First-principles data

| compound | system | theory | remark | result |
|---|---|---|---|---|
| a-InGaZnO (In:Ga:Zn = 3:1:1) | O atom (bonded to 3 In; 2.95 Å from the defect) at an O vacancy (charge 0; the missing O was bonded to 3 In; nearest metals In at 1.7 Å, In at 1.9 Å, In at 2.0 Å, In at 3.6 Å and Zn at 3.7 Å) | HSE06 on r²SCAN geometries | such values missed their lab check; a learned potential made the glass | ¹⁷O C_Q 3.71 MHz |
| aqueous acid attack by H3O⁺ on cluster-modeled Y2O3 (Y(OH)F(H2O)-OY(OH)2(H2O)) with hydrolytic Y-O bond rupture | 3 further explicit waters, etchant at 1 mol/L, hydrolysis | ωB97M-V/SMD//B3LYP-D4 | this method missed its lab check; the metal has fewer neighbors than in many solids, so may react far more easily than its film; the metal may hold too few waters; ωB97M-V's barriers on metals are below measured ones; forms with a further bridge, which can be much lower, were left out | maximum Gibbs energy rise from the reactants or any minimum to a later transition state at 25 °C 50.8 kJ/mol; base-10 logarithm of the per-bond Eyring rate in s⁻¹ at 25 °C and an etchant concentration of 1 mol L⁻¹ 3.9 |
| freestanding (112)-oriented tetragonal ZrO2 (P42/nmc) thin film with a thickness of 8 cation layers | indexed on a 3.6 × 3.6 × 5.2 Å cell, with 1 × (O replaced by NH) on each face per 37 Å² cell | r²SCAN+rVV10 | not checked against measurements; sensitive to the arrangement of H; the k-mesh can miss a band edge | E_ea relative to the bulk conduction-band edge (mean of both sides) 1.96 eV |
| monoclinic HfO2 | pair made of C at the O position and Lu at the Hf position, charge +2, spin 1/2, on the O site with 3 Hf at a mean 2.08 Å, about C1 symmetry, nucleus: C with 2 O at 1.37 to 1.41 Å, 2 Hf at 2.30 to 2.50 Å and 1 Lu at 2.65 Å, part of the defect and with the most spin | DD-PBE0 on HSE06 geometries | - | A_iso(¹³C) 79.4 MHz; ¹³C anisotropic hyperfine parameter b (A∥ = a + 2b) 58.9 MHz; N↑ − N↓ in the atom's Voronoi cell 0.537 electrons |